First-principles data

Task: estimate the HSE06 result for CsRbPtCd in F-43m.
Answer: calculated band gap 0.00 eV

Q: What does DD-r2SCANH with spin-orbit coupling give for Ba(BF4)2 in P422?
A: The calculated band gap is 13.94 eV.

Task: estimate the r2SCAN result for Cs2BiInI6 in Fm-3m.
Answer: calculated band gap 0.53 eV

Task: estimate the r2SCAN result for PmMg15Sn8 in F-43m (remark: 4f levels left out).
Answer: calculated band gap 0.00 eV